DFT results

Q: What does r2SCAN give for an O atom (bonded to 1 In, 1 Ga and 2 Zn; 3.62 Å from the defect) at interstitial H (charge +1; as a hydroxyl; nearest metals Zn at 2.3 Å, Zn at 2.4 Å, Zn at 2.6 Å, In at 2.8 Å and Zn at 3.0 Å) in non-crystalline In–Ga–Zn oxide with [In]:[Ga]:[Zn] = 5:1:3 (remark: not checked against measurements; a learned potential made the glass; without the cell's charged background, about 0.2 eV higher per unit of positive charge; with the core hole its sign may differ)?
A: The ΔE_B(O 1s, initial state) with respect to the pristine-film O average is 0.07 eV and the O 1s BE shift (initial state only, same atom, defective minus pristine) is 0.28 eV.

Q: What does rev-vdW-DF2 give for an ordered monolayer of the silanetriol C6H7F9O3Si (O-H* + R-Si(OH)3 → O-Si(OH)2R* + H2O, R = 1H,1H,2H,2H-perfluorohexyl) on 4H-SiC(0001), with one OH on each top Si atom (3.49 molecules per nm², 2 per cell) (remark: not checked against measurements; on the hexagonally stacked one of this polytype's two terraces; the silanes aren't cross-linked)?
A: The monolayer formation energy per molecule from the uncoated substrate and the vapor (negative values favorable) is -0.97 eV and the SAM formation energy per area vs the unfunctionalized surface and gas-phase precursor (favorable when negative) is -3.4 eV/nm².

Task: estimate the r2SCAN+rVV10 result for the P21/c monoclinic phase of Hf0.5Zr0.5O2 with Li dopants at 6.25% of cation sites and charge-neutralizing O vacancies at 4.69% of sites (fully relaxed, single Hf15Zr15Li2O61 SQS) (remark: not checked against measurements).
Answer: shortest edge length of the pseudo-cubic unit cell 5.127 Å, length of the middle pseudocubic axis 5.158 Å and largest pseudocubic lattice parameter 5.297 Å

Task: estimate the RPBE-D3//r2SCAN+rVV10 result for SiHMe3 adsorbed on bare hexagonal La2O3(0001) (coverage 0.83 × 10¹⁴ cm⁻², molecular state) (remark: not checked against measurements; at best metastable, as a reacted form is lower in r2SCAN+rVV10).
Answer: adsorption energy, defined as E(adsorbate/surface) − E(surface) − E(free adsorbate) -0.39 eV

Task: estimate the r2SCAN result for Ge at the coincidence interface of Mo(110) with O-terminated α-quartz SiO2(0001) (substituting on the most compressed Mo site, one solute atom per 1.19 nm², matched at 17:6 surface cells, rotated by 4.7°, SiO2 strained by -0.9% and -4.3%) (remark: not checked against measurements; an idealized interface, with no sites tried inside the SiO2; the partner has distorted).
Answer: segregation energy ΔE_seg from a bulk Mo substitutional site (negative if bound) -0.09 eV

Task: estimate the r2SCAN result for fcc Cu Σ7 (111) twist boundary with N (interstitial solute, areal density 0.86 nm⁻²) (remark: the solute changed the boundary's structure).
Answer: nearest-neighbour N–Cu spacing (minimum) 1.95 Å, net Bader charge of the N solute atom -1.22 e and change in grain boundary normal expansion with respect to the clean boundary 0.03 Å

Q: What does r2SCAN give for an O atom (bonded to 3 In and 1 Zn; to 4 In without the defect; 3.26 Å from the defect) at interstitial H (charge -1; as H on metal; nearest metals Zn at 1.6 Å, Zn at 1.9 Å, In at 2.2 Å, Zn at 3.0 Å and In at 3.4 Å) in a-In-Zn-O (cation ratio In:Zn = 1:2) (remark: such values missed their lab check; a learned potential made the glass; usually not the lowest form at this charge)?
A: The ¹⁷O quadrupole coupling C_Q (eQV_zz/h) is 2.21 MHz and the asymmetry parameter of the nuclear quadrupole interaction is 0.87.

Task: estimate the r2SCAN on HSE06 geometries result for Sb on Ga's site in beta-Ga2O3 (space group C2/m) (charge +1, spin 1/2, on the Ga site with 6 O at a mean 2.00 Å, about Cs symmetry, nucleus: O with 3 Ga at 1.89 to 2.15 Å and 1 Sb at 2.09 Å, 2.09 Å from the atom with the most spin) (remark: this charge is never the stable one; the sign means little, as η is near 1).
Answer: ¹⁷O C_Q 2.18 MHz

Task: estimate the BEEF-vdW on rev-vdW-DF2 geometries result for an ordered monolayer of the alcohol C4H10O (R-OH → RO* + H*, R = butyl, H* on a surface anion) on clean wurtzite ZnO(10-10) (remark: not checked against measurements; a small difference, which magnifies errors; at one density or more, protons moved, so the layer isn't quite the equation's product).
Answer: reaction energy per additional molecule as coverage goes from 2.98 to 3.98 nm⁻² (negative if favourable) -1.5 eV and reaction energy per additional molecule as coverage goes from 3.98 to 4.47 nm⁻² (negative if favourable) -1.1 eV

Q: What does HSE06-D3(BJ)//r2SCAN+rVV10 give for the ligand transfer F* + AlCl(CH3)2 → Cl* + AlF(CH3)2, which hands Cl to a top Mg atom (originally bonded to 5 F) on MgF2 (110) (surface unit cell of 1.58 nm²) (remark: not checked against measurements)?
A: The relative energy of the most stable bound configuration found, referenced to the separated reactants is -2.16 eV.

Q: What does ωB97M-V/C-PCM//B3LYP-D4 give for HF-mediated Si–N bond breaking with H3O⁺ participation in the Si(NHSiH3)2(NH2)-NH2 cluster model of SiN_x in aqueous media (extra explicit H2O: 3, etchant: 1 mol/L, preassociated, mechanism: associative) (remark: this method missed its lab check; rough, as its top isn't a saddle; ωB97M-V's Si-N barriers are far below those from measured etch rates)?
A: The ΔG‡(25 °C, largest rise from reactants or any earlier minimum) is 27.5 kJ mol⁻¹ and the log10 of the Eyring rate constant per bond (s⁻¹) at 25 °C and 1 M preassociated etchant is 8.0.

Task: estimate the ωB97M-V//ωB97X-D3(BJ) result for the reactant complex of the gas-phase abstraction Ru(C6H6)(chd) + F → Ru(cyclo[CH2CHCHCHCHCH])(C6H6) + HF (doublet; chd: 1,3-cyclohexadiene) (remark: not checked against measurements).
Answer: relative enthalpy at 298 K (vs. separated reactants) -239.9 kJ mol⁻¹